(0001)-oriented TaGeSi surface (P3_212, No. 153), d_slab = 8.9 Å
functional: DFT (PBE)
density of states within about 0.2 eV of the Fermi level: 0.698 states/eV per atom